Calculated properties

- Hg4C4PN7 (space group P1): r²SCAN+rVV10 (remark: doubtful: the cell and its end members may not have kept one structure) energy relative to the composition-weighted average of HgCN2 and HgCP2 in their P21/c forms -40.82 meV/atom